optPBE-vdW gives monoclinic InSc2Cu3O6 in C2/m, No. 12 an energy of formation of -2.14 eV/atom. LAK predicts that monoclinic Ni5IrCoMn2 in Cm, No. 8 (remark: doubtful: it includes the strain energy of another functional's geometry) has an energy of formation of -0.13 eV/atom. LDA gives rhombohedral CuCo in R3m, No. 160 (remark: doubtful: it includes the strain energy of another functional's geometry) an energy of formation of 0.11 eV/atom. r2SCAN+SOC gives trigonal Ag7Au2 in P-31m, No. 162 (remark: doubtful: it includes the strain energy of another functional's geometry) an energy of formation of -0.04 eV/atom. TM predicts that Ta4TiWMo10 in Cmmm has an energy of formation of -0.14 eV/atom. PET-OMat-S (machine-learned potential) predicts that trigonal BiZnSrH in P3m1, No. 156 has an energy of formation of -0.49 eV/atom. BLYP gives TiPd8 in I4/mmm (remark: doubtful: it includes the strain energy of another functional's geometry) an energy of formation of -0.32 eV/atom. r²SCAN predicts that rhombohedral Al6AuLa2Ge4 in R-3m, No. 166 has an energy of formation of -0.55 eV/atom. r2SCAN+SOC predicts that monoclinic Nb4Ta2CN5 in C2/m, No. 12 has an energy of formation of -1.19 eV/atom. r²SCAN predicts that In3GaAlAsSb4 in Pm has an energy of formation of -0.25 eV/atom. MACE-MPA-0 (machine-learned potential) predicts that triclinic Pb8SeSTe6 in P-1, No. 2 has an energy of formation of -0.45 eV/atom. SCAN+rVV10 predicts that monoclinic Pb2Na2S3 in C2/m, No. 12 (remark: doubtful: it includes the strain energy of another functional's geometry) has an energy of formation of -0.88 eV/atom. TPSS predicts that rock-salt AgCl in Fm-3m (remark: doubtful: it includes the strain energy of another functional's geometry) has an energy of formation of -0.36 eV/atom. Experiment gives it a formation enthalpy of -127.1 kJ/mol (298 K). r²SCAN gives monoclinic Nb2Hf2C3 in C2/m, No. 12 an energy of formation of -0.90 eV/atom. GGA-PBEsol predicts that CaNiAsN in P4/nmm has an energy of formation of -0.72 eV/atom. PET-OMAD-S (machine-learned potential) predicts that tetragonal Pt2Hf in I4/mmm, No. 139 has an energy of formation of -1.03 eV/atom. MACE-MPA-0 (machine-learned potential) gives orthorhombic Rh5CoMo2 in Amm2, No. 38 an energy of formation of -0.19 eV/atom. HSE gives CoCu3Al5 in I-4m2 (remark: doubtful: it includes the strain energy of another functional's geometry) an energy of formation of -0.04 eV/atom. GGA-PBEsol gives cubic SnFeRuZr in F-43m, No. 216 an energy of formation of -0.43 eV/atom. r²SCAN gives SmAgPb in P63mc (remark: doubtful: it includes the strain energy of another functional's geometry) an energy of formation of -0.49 eV/atom. GGA-PBEsol gives rhombohedral Co5Fe3Mn3Si5 in R3m, No. 160 an energy of formation of -0.49 eV/atom. optB88-vdW predicts that Zr2IrZn in P21/m (remark: doubtful: it includes the strain energy of another functional's geometry) has an energy of formation of -0.67 eV/atom. HSE predicts that orthorhombic Cd2RbK3Cl4Br4 in Amm2, No. 38 has an energy of formation of -1.63 eV/atom. MS0 gives monoclinic Hf2YCa3As6 in C2/m, No. 12 (remark: doubtful: it includes the strain energy of another functional's geometry) an energy of formation of -1.22 eV/atom. MACE-MPA-0 (machine-learned potential) predicts that tetragonal Sn6Ni4Y in I-42m, No. 121 has an energy of formation of -0.31 eV/atom. PET-MAD-S 1.6 (machine-learned potential) gives tetragonal AuLaBa2 in P4mm, No. 99 an energy of formation of -0.36 eV/atom. AM05 predicts that trigonal Ni2YCaAs2 in P-3m1, No. 164 has an energy of formation of -0.96 eV/atom. GGA-PBEsol gives monoclinic GaNi2Sc4Ge4 in C2/m, No. 12 an energy of formation of -0.83 eV/atom. AM05 predicts that tetragonal CuBaPS4 in I-4, No. 82 (remark: doubtful: it includes the strain energy of another functional's geometry) has an energy of formation of -0.81 eV/atom. mBEEF gives VTa2Si2 in P4/mbm an energy of formation of -0.48 eV/atom. GGA-PBEsol predicts that CoNi2Ga3 in P4/mmm has an energy of formation of -0.38 eV/atom. PET-MAD-S 1.6 (machine-learned potential) gives rhombohedral Rh3S8 in R-3, No. 148 an energy of formation of -0.54 eV/atom.